DFT results

When Zr2SiN4 [Fd-3m] is calculated with HSE06, the calculated bandgap energy is 0.00 eV.